## La₆PdGa₃ [Pnnm]
r²SCAN results
average Bader charge of La: 1.09 e
average Bader charge of Pd: -1.74 e
average Bader charge of Ga: -1.60 e